Computed values

| Crystal | Space group | Functional | Volume [Å³/atom] |
|---|---|---|---|
| TiReS3Se | R3m | BEEF-vdW | 19.8 |
| Ni3PdSn3 | Cm | r2SCAN | 16.6 |